Simulation summary

[DFT (PBEsol)] Cu4Zn in P-6m2, Fe substituting for Cu (site 4 of 5), 12.5% Fe: spin polarization near the Fermi level = -23.45 %
[DFT (PBEsol)] MnFeNi2 in I-4m2, No. 119, (100) slab, 7.0 Å thin film (remark: not the ground state): spin polarization near the Fermi level = -43.74 %, largest local spin magnetic moment μ_spin = 3.661 μ_B
[DFT (PBE)] TiMoN2 in P3m1, No. 156, oxygen-for-nitrogen substitution (site 2 of 4), 6.25% O substitution: spin polarization near the Fermi level = -2.95 %
[WC] LiGd3Ag4 in Im-3m, No. 229: spin polarization near the Fermi level = -44.41 %, largest local spin magnetic moment μ_spin = 7.055 μ_B
[DFT (PBEsol)] CoNi in R-3m, (11-20) surface, 6.1 Å film (remark: doubtful): spin polarization near the Fermi level = -72.47 %
[DFT (PBEsol)] RhCo in P-6m2, No. 187: spin polarization near the Fermi level = -6.36 %, largest local spin magnetic moment μ_spin = 1.824 μ_B
[DFT (PBEsol)] Fe5CoNi2 in Cmm2, (010) surface, 3.8 Å film (remark: doubtful): spin polarization near the Fermi level = -59.23 %
[LDA (VWN)] L12-ordered Fe3Pt, (111) slab, 4.2 Å thin film (remark: doubtful): spin polarization near the Fermi level = -64.38 %
[LAK] inverse Heusler Mn2CoSi, neutral missing cobalt atom, 32-atom host supercell (remark: doubtful: the average over energy may be far from the value at the Fermi level itself, and can even change the other way): spin polarization near the Fermi level = -48.66 %
[DFT (PBE)] Fe2NiO3 in I4/mmm, No. 139, (001) slab, 6.5 Å thin film: spin polarization near the Fermi level = -92.72 %, largest local spin magnetic moment μ_spin = 3.449 μ_B
[DFT (PBEsol)] magnetite (ferrosoferric oxide): spin polarization near the Fermi level = -65.32 %, largest local spin magnetic moment μ_spin = 3.480 μ_B [experiment: ordered moment = 3.82 μB (for Fe, A site, polarized neutron diffraction)]
[DFT (PBEsol)] MnVO3 in R3c, No. 161: spin polarization near the Fermi level = 50.90 %, largest local spin magnetic moment μ_spin = 3.881 μ_B
[DFT (PBE)] FeCo4 in I4/mmm, (110) surface, 5.3 Å film: spin polarization near the Fermi level = -73.69 %, largest local spin magnetic moment μ_spin = 2.864 μ_B
[DFT (PBEsol)] Fe5Co in Cmmm: spin polarization near the Fermi level = 22.36 %, largest local spin magnetic moment μ_spin = 2.502 μ_B
[DFT (r2SCAN)] Al2Cu, (100) film, about 9 Å thick, with Co for the outermost Al (remark: doubtful): spin polarization near the Fermi level = -36.84 %
[DFT (PBEsol)] NiFe, (110) surface slab, ~9 Å slab cut parallel to {100} of the cubic parent structure, with Ru occupying the outermost Fe sites: spin polarization near the Fermi level = -0.34 %, largest local spin magnetic moment μ_spin = 2.605 μ_B
[DFT (PBE)] ScFe2 in Fd-3m, No. 227 (remark: doubtful: the average over energy may be far from the value at the Fermi level itself, and can even change the other way): spin polarization near the Fermi level = 5.56 %
[DFT (PBE)] CoCu in P-6m2, No. 187, (11-20) slab, 8.6 Å thin film (remark: doubtful): spin polarization near the Fermi level = -68.13 %
[DFT (PBEsol)] Fe7Co in I4/mmm, No. 139, neutral missing iron atom (site 1 of 3), 32-atom simulation cell, -2.4% equibiaxial strain parallel to (001): spin polarization near the Fermi level = 11.13 %, total spin moment per cell = 69.74 μ_B, largest local spin magnetic moment μ_spin = 2.523 μ_B
[DFT (PBEsol)] TaIrO4 in Pmn21, V substituting for Ta, 1 in 4: spin polarization near the Fermi level = 20.65 %
[DFT (PBE)] Sr3VRuO7 in I4mm, No. 107: spin polarization near the Fermi level = -16.60 %, largest local spin magnetic moment μ_spin = 0.761 μ_B
[DFT (PBEsol)] fct iron platinum, (110) slab, 9.5 Å thin film (remark: doubtful): spin polarization near the Fermi level = -51.07 %
[DFT (PBEsol)] FeCoB in Fmmm, No. 69, (110) slab, 3.6 Å thin film: spin polarization near the Fermi level = -47.71 %, largest local spin magnetic moment μ_spin = 2.482 μ_B
[DFT (PBEsol)] Ti3VO8 in Cmmm, No. 65, neutral interstitial hydrogen atom, 24-atom host supercell (remark: doubtful: the average over energy may be far from the value at the Fermi level itself, and can even change the other way): spin polarization near the Fermi level = 82.77 %